(110)-oriented monoclinic Ti₈C₂N₃ surface (C2/m), t_film = 15.3 Å
functional: HSE06
theoretical bandgap energy: 0.0 eV

(110)-oriented cubic SrAgBi surface (F4̄3m), t_film = 12.5 Å
functional: optB88-vdW
remark: doubtful: it includes the strain energy of another functional's geometry
specific surface energy: 0.7 J m⁻²

monoclinic TeOSe (P2₁/m), neutral oxygen monovacancy (VO), 24-atom supercell, referenced to the pure elements
functional: SevenNet-l3i5 (machine-learned potential)
remark: doubtful: it includes the strain energy of another functional's geometry
ΔE_f: 1.6 eV

orthorhombic Sc₂SbS (Pnma)
functional: PET-MAD-S 1.6 (machine-learned potential)
average volume per atom: 22 A^3/atom

(100)-oriented monoclinic Cd₃Zn₃S₄Se₂ surface (C2), t_film = 6.0 Å
functional: rev-vdW-DF2
valence band maximum below the vacuum level: 6.0 eV

Mg2RuIn (P63/mmc)
functional: PBEsol
electronic DOS in a window of about ±0.2 eV centered on the Fermi energy: 0.535 states/eV per atom
isotropic shear modulus μ (Hill approximation): 31.12 GPa
Young's modulus (Voigt–Reuss–Hill average): 83.30 GPa
C11: 150.3 GPa
C12: 104.6 GPa
C13: 34.34 GPa

(100)-oriented tetragonal Li₂RaSnSe₄ surface (I4̄2m), t_film = 7.1 Å
functional: r2SCAN
specific surface energy: 0.4 J m⁻²

rhombohedral RuTlF₆ (R3̄m)
functional: r2SCAN
total magnetic moment per atom: 0.4 μB per atom

kotulskite (palladium monotelluride) (P6₃/mmc), (112̄0) surface, t_film = 12.5 Å
functional: r2SCAN+rVV10
remark: doubtful: it includes the strain energy of another functional's geometry
specific surface energy: 0.7 J m⁻²

cubic platinum pernitride (PtN₂) (Pa3̄), substitutional ruthenium impurity at the platinum site (RuPt), 1/8 substitution
functional: HSE06
remark: doubtful: the run may have ended in a false, metastable or unconverged electronic or spin state
theoretical widest gap in the density of states around E_F: 1.169 eV
theoretical electronic gap between occupied and empty levels: 0.000 eV
total magnetization of the cell: 0.250 μB
largest local magnetic moment (spin contribution): 0.020 μB

tetragonal Ca₂ZrPd₉ (P4/mmm)
functional: r2SCAN-L
electronic DOS in a window of about ±0.4 eV centered on the Fermi energy: 0.626 states/eV per atom

monoclinic Y₄SeS₃Te₂ (C2)
functional: PBEsol
bulk modulus K: 47 GPa

ScSb3Se3Te3 (Cm), Pb substituting for Sb (site 2 of 3), 1 in 9
functional: DD-RSH-CAM
theoretical widest gap in the density of states around E_F: 0.458 eV
theoretical electronic gap between occupied and empty levels: 0.000 eV

W3Mo3Ru7 (R3m), neutral Mo vacancy (next to 2 Mo and 6 Ru), 52-atom cell, from the pure elements
functional: PBEsol
ΔE_f: 3.2 eV

tetragonal Mn₂Cu₂N (P4/mmm)
functional: r2SCAN
mass per unit volume: 6.981 g/cm3
average nearest-neighbour interatomic distance: 2.113 Å
average distance between Cu and its 2 nearest neighbours: 1.960 Å
average distance between Mn and its 2 nearest neighbours: 2.351 Å

tetragonal Cu₂VS₄ (P4̄2m), freestanding sheet, 2-layer slab
functional: r2SCAN+D3(BJ)
electronic DOS in a window of about ±0.2 eV centered on the Fermi energy: 0.813 states/eV per atom